Relaxed structures from a DFT study of the ligand transfer Cl* + Hhfac → hfac* + HCl, which hands hfac to a top Mg atom (originally bonded to 5 Cl) on MgCl2(10-14)

They can include metastable forms and reference structures, such as a clean host or a free molecule. Learned potentials proposed many of the starting structures, and made any amorphous part.

A slab (C5Cl48F6H2Mg24O2), relaxed in r2SCAN+rVV10 with the first 18 atoms held:
87
Lattice="13.0282 0 0 -5.1109 11.9838 0 0 0 27.5" pbc="T T F"
Cl 9.892 1.832 6.002
Cl 6.869 3.83 6.003
Cl 3.846 5.826 6.003
Cl 0.823 7.823 6.002
Cl -2.2 9.82 6
Cl 7.805 11.818 6
Cl 5.068 1.102 6.438
Cl 2.045 3.099 6.439
Cl -0.978 5.096 6.438
Cl 9.027 7.093 6.437
Cl 6.004 9.091 6.437
Cl 2.981 11.088 6.437
Mg 7.574 1.609 6.532
Mg 4.551 3.606 6.533
Mg 1.528 5.603 6.533
Mg -1.496 7.6 6.531
Mg 8.51 9.597 6.531
Mg 5.486 11.595 6.531
Mg 4.963 0.939 8.917
Mg 1.928 2.933 8.923
Mg -1.088 4.926 8.926
Mg 8.916 6.922 8.919
Mg 5.895 8.928 8.916
Mg 2.874 10.924 8.919
Cl 2.509 0.512 8.964
Cl 7.435 1.392 8.959
Cl -0.522 2.508 8.991
Cl 4.403 3.388 8.958
Cl 9.49 4.496 8.975
Cl 1.383 5.384 8.959
Cl 6.462 6.508 8.966
Cl -1.64 7.378 8.957
Cl 3.444 8.5 8.969
Cl 8.367 9.379 8.955
Cl 0.422 10.499 8.969
Cl 5.343 11.38 8.958
Cl 4.896 0.842 11.429
Cl 1.87 2.837 11.445
Cl 6.936 3.978 11.432
Cl -1.15 4.84 11.448
Cl 8.857 6.833 11.428
Cl 0.908 7.952 11.446
Cl 5.831 8.834 11.436
Cl -2.107 9.946 11.445
Cl 2.811 10.823 11.434
Cl 7.904 11.946 11.427
Mg 2.455 0.42 11.473
Mg -0.593 2.418 11.524
Mg 9.42 4.389 11.487
Cl 3.926 5.959 11.455
Mg 6.407 6.415 11.484
Mg 3.381 8.408 11.484
Mg 0.365 10.41 11.485
Cl 9.996 1.96 11.56
Mg 7.782 11.722 13.827
Mg 6.804 3.742 13.861
Mg 3.79 5.739 13.877
Mg 0.76 7.725 13.863
Mg -2.249 9.725 13.864
Cl 2.357 0.243 13.962
Cl -0.651 2.206 14.027
Cl 9.285 4.3 13.952
Cl 6.284 6.255 13.97
Cl 3.262 8.242 13.979
Cl 0.249 10.228 13.977
Cl 7.417 1.457 14.118
Mg 9.806 1.814 14.087
Cl 5.433 11.44 14.295
Cl 1.468 5.511 14.409
Cl -1.555 7.505 14.411
Cl 8.462 9.514 14.422
Cl 4.497 3.536 14.468
O 9.792 1.81 16.167
H 5.755 11.959 16.42
F 7.871 3.668 16.538
C 9.242 1.839 17.269
O 6.121 11.638 17.281
C 8.018 2.759 17.506
F 6.909 2.018 17.567
C 10.603 0.109 18.326
C 9.636 1.068 18.395
F 8.145 3.415 18.668
H 9.176 1.262 19.351
F 5.718 10.069 19.504
C 5.974 11.378 19.585
F 7.294 11.54 19.719
F 5.379 11.855 20.682
